At the r2SCAN+rVV10//rev-vdW-DF2 level, SiH3CH3 adsorbed on Ni-terminated δ-Ni2Si(100) (axes b < a < c) precovered with 2.9 PF3 per nm² (1.05 nm² cell) (remark: the same calculation in rev-vdW-DF2 missed its lab check on clean surfaces; it may split as it lands) shows an energy of adsorption (negative = exothermic) of -1.82 eV and an adsorption energy relative to that on the clean surface (positive = destabilized) of 0.27 eV.

At the HSE06-D3//r2SCAN+rVV10 level, NF3 adsorbed on bare hexagonal La2O3(0001) (coverage 0.83 per nm², intact) (remark: not checked against measurements; at best metastable, as a reacted form is lower in r2SCAN+rVV10) shows an adsorption energy, defined as E(adsorbate/surface) − E(surface) − E(free adsorbate) of -0.30 eV.

According to RPBE//rev-vdW-DF2, cyclo[CH(SiH3)CHCHCHCH] ring on Ni/Si-terminated NiSi(010) with lattice constants b < a < c (remark: the same calculation in rev-vdW-DF2 missed its lab check) has an energy of adsorption (negative = exothermic) of -1.03 eV and a formation energy referenced to gas-phase SiH4, CH4 and H2 of 5.64 eV.

At the RPA@PBEsol//r2SCAN+rVV10 level, RuCp2 adsorbed on bare β-Si3N4(0001) (coverage 0.67 per nm², intact) (remark: not checked against measurements; partly dissociated, with a bond stretched by over 18%; the surface is metastable, as it has a lower form) shows an adsorption energy, defined as E(adsorbate/surface) − E(surface) − E(free adsorbate) of -2.95 eV.

At the rev-vdW-DF2//r2SCAN+rVV10 level, AlMe2(OiPr) adsorbed on chlorinated monoclinic HfO2(-111), with 2.3 terminal Cl and 6.9 bridging Cl per nm² (coverage 0.76 per nm², intact) (remark: not checked against measurements; counts from the monomer, though the vapour can be largely dimers) shows an adsorption energy, defined as E(adsorbate/surface) − E(surface) − E(free adsorbate) of -0.70 eV.

According to vdW-DF2, NH2 on θ = 0.25 ML O (fcc hollows, 2×2) on Pt(111) (coverage 0.94 per nm², intact) (remark: not checked against measurements) has an adsorption energy, defined as E(adsorbate/surface) − E(surface) − E(free adsorbate) of -2.03 eV.

According to RPBE//rev-vdW-DF2, SiH3Cl adsorbed on Si-terminated MnP-type RhSi(011) (axes b < a < c) precovered with 12.6 Si per nm² (1.58 nm² cell) (remark: the same calculation in rev-vdW-DF2 missed its lab check on clean surfaces; the search may have missed a lower arrangement of the layer) has an energy of adsorption (negative = exothermic) of 0.18 eV.

At the rev-vdW-DF2 level, SiH2Cl2 on Co/Si-terminated CoSi(100) with 3.4 preadsorbed CH2CHCH2 per nm² (1.17 nm² cell) (remark: this method missed its lab check on clean surfaces; the layer rearranges into a higher form than its reference, and a lower one may exist; an adsorbed state may be short-lived; it may split as it lands) shows an energy of adsorption (negative = exothermic) of -1.07 eV and an adsorption energy relative to that on the clean surface (positive = destabilized) of 0.59 eV.

At the rev-vdW-DF2//r2SCAN+rVV10 level, MoF6 adsorbed on hydroxylated wurtzite ZnO(10-10), with 3.0 terminal OH, 3.0 bridging OH and 3.0 H2O per nm² (coverage 0.75 per nm², intact) (remark: not checked against measurements; at best metastable, as a reacted form is lower in r2SCAN+rVV10; a bond of the surface opens) shows an adsorption energy, defined as E(adsorbate/surface) − E(surface) − E(free adsorbate) of -1.31 eV.

According to optB88-vdW//rev-vdW-DF2, CH3CH2I on PF3-precovered Ir(111) (2.9 PF3/nm²) (1.03 nm² cell) (remark: the same calculation in rev-vdW-DF2 missed its lab check on clean surfaces) has an energy of adsorption (negative = exothermic) of -1.34 eV and an adsorption energy relative to that on the clean surface (positive = destabilized) of -0.21 eV.

At the r2SCAN+rVV10 level, TaCl5 adsorbed on Ge(100)-(2×1), with one OH and one H on each dimer, and every OH on the same side of the row (coverage 0.78 per nm², intact) (remark: not checked against measurements; a bond of the surface opens) shows an adsorption energy, defined as E(adsorbate/surface) − E(surface) − E(free adsorbate) of -1.96 eV.

According to r2SCAN+rVV10//rev-vdW-DF2, SiH3CH3 adsorbed on Si-terminated tetragonal WSi2(112) precovered with 16.9 F per nm² (1.24 nm² cell) (remark: the same calculation in rev-vdW-DF2 missed its lab check on clean surfaces; the surface itself rearranges; the layer rearranges into a lower form than its reference; the layer has a lower arrangement that the search missed; may include a further rebuilding of the surface) has an energy of adsorption (negative = exothermic) of -0.34 eV and an adsorption energy relative to that on the clean surface (positive = destabilized) of -0.02 eV.